First-principles data

DFT (PBE) predicts that Mg3PSb (space group P3m1) has a hole mass (harmonic mean over directions) of 0.258 m_e. DFT (r2SCAN) predicts that cubic double perovskite MgSr2TeO6 (remark: doubtful) has a hole mass (harmonic mean over directions) of 1.128 m_e. DFT (PBEsol) predicts that Mg2Zn3S4Se (space group R3m) (+4.5% biaxial (0001) strain at constant perpendicular cell length) has a hole mass (harmonic mean over directions) of 0.412 m_e, an energy relative to the unstrained cell of 36.42 meV/atom and a mean in-plane stress, positive in tension of 5.692 GPa. vdW-DF2 gives Pb2ZrHfO6 (space group Cm) (in the unit cell of Pb2ZrTiO6) (remark: doubtful) a hole mass (harmonic mean over directions) of 0.585 m_e. r²SCAN+rVV10 gives a 2D form of GaTe a hole mass (harmonic mean over directions) of 1.933 m_e. DFT (PBEsol) gives Pb5HgSTe5 (space group Cm) a hole mass (harmonic mean over directions) of 0.349 m_e. DFT (PBE) predicts that Sn2As2O7 (space group P21/c) has a hole mass (harmonic mean over directions) of 1.754 m_e. DFT (PBE) predicts that Sr2AlSbO6 (space group Fm-3m) (remark: doubtful) has a hole mass (harmonic mean over directions) of 0.953 m_e. DFT (PBEsol) predicts that Cu2ZnTiS4 (space group I-42m) (remark: doubtful) has a hole mass (harmonic mean over directions) of 2.996 m_e. DFT (PBE) predicts that Cd7S6Se (space group R3m) has a hole mass (harmonic mean over directions) of 0.371 m_e. DFT (PBEsol) gives a sheet of AgBiCl4 (remark: doubtful) a hole mass (harmonic mean over directions) of 1.338 m_e. DFT (PBEsol) gives Sc2O3 (space group C2/m) (uniaxially strained by -1.2% along [001]) a hole mass (harmonic mean over directions) of 2.561 m_e, an energy relative to the unstrained cell of 1.211 meV/atom and a uniaxial stress, positive in tension of -2.425 GPa. DFT (r2SCAN) gives Sc5In2N7 (space group R-3m) a hole mass (harmonic mean over directions) of 0.418 m_e. PBE+D3(BJ) gives Mo2S2SeTe (space group P3m1) a hole mass (harmonic mean over directions) of 0.985 m_e. DFT (r2SCAN) predicts that In4GaAlN6 (space group Cm) (uniaxially strained by -1.2% along [100]) has a hole mass (harmonic mean over directions) of 0.317 m_e, an energy relative to the unstrained cell of 1.328 meV/atom and a uniaxial stress, positive in tension of -2.415 GPa. r²SCAN+D3(BJ) predicts that ordered SnSe1.25S0.75 (space group Cm) (uniaxially strained by +0.5% along [100]) (remark: doubtful) has a hole mass (harmonic mean over directions) of 0.741 m_e. GLLB-SC predicts that Sr2ZnN2 (space group I4/mmm) (-1% (100) biaxial strain) (remark: doubtful) has a hole mass (harmonic mean over directions) of 0.848 m_e. PBE+U gives KLaTi2O6 (space group Amm2) (under +1.2% shear between [001] and [100]) (remark: doubtful) a hole mass (harmonic mean over directions) of 1.270 m_e. rev-vdW-DF2 predicts that W3MoS5Se3 (space group Pm) has a hole mass (harmonic mean over directions) of 0.819 m_e. DFT (PBE) predicts that HTaO3 (space group R3c) has a hole mass (harmonic mean over directions) of 0.841 m_e and a highest zone-centre vibration of the computed cell of 1266 cm⁻¹. DFT (r2SCAN) predicts that Lu2S3 (space group R-3c) has a hole mass (harmonic mean over directions) of 0.553 m_e. DFT (PBE) gives BaPbZr2O6 (space group Pmm2) (remark: doubtful) a hole mass (harmonic mean over directions) of 1.803 m_e. DFT (PBE) gives WGePbO6 (space group P2) (on the lattice of ZrGePbO6) (remark: doubtful) a hole mass (harmonic mean over directions) of 2.462 m_e. DFT (PBEsol) gives SrSc2TiO6 (space group P4/mmm) (remark: doubtful: the gap is so narrow that the bands may be inverted) a hole mass (harmonic mean over directions) of 0.716 m_e. rev-vdW-DF2 gives Al3Nb3N8 (space group Pm) (in the unit cell of Al3V3N8) a hole mass (harmonic mean over directions) of 1.287 m_e. DFT (PBE) gives Li2ZrMoO6 (space group R3) (remark: doubtful) a hole mass (harmonic mean over directions) of 2.887 m_e. rev-vdW-DF2 predicts that Pd3P2S8 (space group P-3m1) (uniaxially strained by +3% along [1-100]) has a hole mass (harmonic mean over directions) of 1.284 m_e, an energy relative to the unstrained cell of 1.190 meV/atom and a uniaxial stress, positive in tension of 0.560 GPa. DFT-LDA predicts that GaAlO3 (space group Cm) (+3.6% shear strain between [001] and [010]) has a hole mass (harmonic mean over directions) of 3.221 m_e. mBJ gives monoclinic LaBO3 (uniaxially strained by -2% along [001]) a hole mass (harmonic mean over directions) of 1.686 m_e. DFT (PBE) gives HfSnO4 (space group P-3m1) (at 2 GPa) a hole mass (harmonic mean over directions) of 1.672 m_e. PBE+D3(BJ) gives BiSbO4 (space group P21/c) a hole mass (harmonic mean over directions) of 1.185 m_e. DFT (r2SCAN) predicts that YGa4N5 (space group R-3m) has a hole mass (harmonic mean over directions) of 0.922 m_e.